Simulation summary

oxygen vacancy near the a-La₂O₃/a-HfO₂ interface, 1.3 Å deep in the a-HfO₂ layer measured from interface 1, bonded to 3 Hf and 1 La by HSE06 (remark: one site in one model; a metastable level; the glass itself may hold the carrier; not converged with the cell's size; this method missed its lab check; includes rebonding) => ε_vert(-1→-2) − E_VBM(a-La₂O₃) 5.06 eV, reorganization energy in the final charge state, q = -1 → -2 0.92 eV, ε_vert(-2→-1) − E_VBM(a-La₂O₃) 3.34 eV, reorganization energy in the final charge state, q = -2 → -1 0.80 eV, mass-weighted displacement ΔQ between charge states -1 and -2 19.4 amu^½ Å